Calculated properties

At the r²SCAN level, Mg2CoAuN (P4/mmm) shows a perceptual lightness L* of 82, an a* of -1, a CIE b* of 3 and a C* (CIELAB color) of 3.

At the r²SCAN level, Na6Cl5F (C2/m) shows a splitting of the top two valence bands of 0.00 eV.